Calculations on a (11-20)-oriented hexagonal Nb5CuSn3 surface [P63/mcm, No. 193] with r²SCAN+rVV10 yield a work function Φ of 4.41 eV.

With the study of adsorption in HSE06+D4 (starting from r²SCAN's structures), we obtain for the (01-18) surface of Zr4CN3 [R-3m] an E_ads(O) from HSE06+D4 of -0.81 eV.

Calculations on the (11-23) surface of Ti3Ru4Si [R-3m] with r2SCAN meta-GGA yield a work function Φ of 4.13 eV.

Calculations on filled skutterudite LaRu4As12 with r2SCAN meta-GGA yield a density of 7.67 g/cc, an E_compound − E_competing phases of -20 meV/atom, an atomisation energy per atom of 4.30 eV per atom and a DOS(EF) of 0.40 per eV per atom.